Ba2Sr2Ti3GeO12 [R-3m, No. 166] was studied in DFT-r2SCAN (remark: without LO-TO splitting), where its maximum zone-center phonon frequency (no LO-TO splitting) equals 784 cm-1.

ThIrAl [P-62m] was studied in DFT-r2SCAN, where its ΔHf equals -1.0 eV per atom.

LaPt [Fm-3m, No. 225] was studied in DFT-PBE, where its ρ equals 10.14 g cm⁻³, its decomposition energy ΔEd (compound minus competing phases) equals 34 meV per atom, its E_coh equals 6.02 eV per atom and its total density of states (TDOS) at EF equals 0.55 per eV per atom.

ordered SrMg1.5Cd0.5 [R-3m, No. 166] was studied in DFT-r2SCAN, where its intrinsic resistivity at 300 K equals 21 uOhm cm.